First-principles data

Cu5Si (R32) by PBEsol → resistivity ρ at 300 K 7.5 micro-ohm cm
Au3Si (Pmmm) by r2SCAN → density of electronic states g(E) within roughly 0.2 eV on either side of the Fermi level 0.287 states/eV per atom, mean Fermi speed 10.14 10⁵ m/s, intraband plasma frequency ω_p (isotropic average) 7.172 eV, (ρλ)_avg over directions 10.45 10⁻¹⁶ Ω m²
CaMgIn4O8 (Pm) by PBEsol+D3(BJ) (remark: doubtful: it relaxed to a cell whose proportions differ from the given one's by over 8%) → heat of formation -2.03 eV/atom
ordered AlTlTe0.5Se1.5 (P3m1) by HSE06 → C44 22.85 GPa, Poisson's ratio (Voigt–Reuss–Hill average) 0.268, longitudinal sound velocity v_l (polycrystalline) 3.472 km s⁻¹, aggregate shear-wave velocity V_S 1.954 km s⁻¹, Debye temperature (elastic) 220.7 K
ZrCuAl (P-6m2) by SCAN → atomic volume 16.7 Å^3/atom
CsRbLi2HfSe4 (P2) by r2SCAN (remark: without LO-TO splitting) → highest-frequency Γ mode without LO–TO splitting 395 cm⁻¹
ordered In0.5Al0.5P0.75As0.25 (P-4m2) by r2SCAN (remark: without LO-TO splitting) → highest-frequency Γ mode without LO–TO splitting 421 cm⁻¹
HfTiSe4 (Pmn21) by SCAN+rVV10 → theoretical VBM–CBM gap 0.38 eV
Al3PAsSb (P3m1) by PET-OMAD-S (machine-learned potential) → incompressibility 64 GPa
YIn2AlN4 (Cmmm) by SevenNet-0 (machine-learned potential) (remark: without LO-TO splitting) → highest-frequency Γ mode without LO–TO splitting 575 cm⁻¹
Al2STe2 (Imm2) by PBEsol → one-third of the trace of the high-frequency dielectric tensor 7.053, isotropically averaged refractive index n(λ → ∞) 2.656
MoSi2-type Ti2Pd (I4/mmm), -2.25% strain applied along the [100] axis by r2SCAN → cell length c 10.09 angstrom, density 7.067 g/cm^3, average nearest-neighbor distance 2.729 angstrom, shortest center-to-vertex distance in the Pd coordination polyhedron 2.729 angstrom, maximum first-shell Pd–neighbour separation r_max 2.729 angstrom, mean ε_trans 0.855 %; vs expt.: unstrained Ti2Pd (C11b, I4/mmm): a = 3.09, c = 10.084 Å